Calculated properties

- ordered Mg0.6Zn0.4Se (space group I-4m2), under uniaxial strain of +3% in the [110] direction: DFT-PBEsol lowest optical phonon frequency at Γ (imaginary shown as negative) 46.05 1/cm, mean electronic dielectric constant ε∞ 5.699, directionally averaged long-wavelength refractive index 2.387
- ordered In0.5Ga0.25Al0.25Sb (space group Amm2): DFT-PBEsol mean atomic volume 31.6 Å^3/atom